DFT results

compound, case, theory, remark, C_Q(¹⁷O) [MHz]
amorphous oxide with a metal composition of In:Ga:Zn = 3:1:1, "O atom (bonded to 1 In and 2 Zn; to 2 In and 2 Zn without the defect; 2.84 Å from the defect) at an O vacancy with one H 3.9 Å away (charge +1; as H on metal; the missing O was bonded to 1 In and 3 Zn; the metals nearest to the vacant site are Zn at 2.0 Å, Zn at 2.1 Å, Zn at 2.4 Å, In at 2.5 Å and In at 3.0 Å)", HSE06 on r2SCAN geometries, "such values missed their lab check; a learned potential made the glass; the sign means little, as η is near 1", -2.97